Calculated properties

Crystal, Symmetry, System, Theory, Result
cadmium manganese selenide (CdMnSe2), "R-3m, No. 166", +0.75% uniaxial strain along [0001], DFT (PBE), net magnetic moment 0.00 μB/atom
Ag2ZnSnH8, P3m1, -, DFT (PBE), volume 15.4 Å³/atom